When a sheet of indium gallium selenide InGaSe2 (space group P63mc, no. 186) (number of layers: 1) is calculated with HSE06@PBE (remark: doubtful), the IP is 6.3 eV. When the (010) surface of GaAl3As4 (space group Cm) (9.9 Å film) is calculated with r2SCAN meta-GGA, the IP is 5.6 eV. We ran vdW-DF on a (001)-oriented surface of MgO (magnesium oxide) (8.5 Å thin film) and found that its IP is 5.2 eV. As measured, MgO (Fm-3m) has an ionisation energy of 6.7 eV (MIES). When a sheet of indium gallium telluride InGaTe2 (space group P63mc, no. 186) (thickness of 3 layers) is calculated with r2SCAN+D3(BJ)-ATM (remark: doubtful), the IP is 4.9 eV.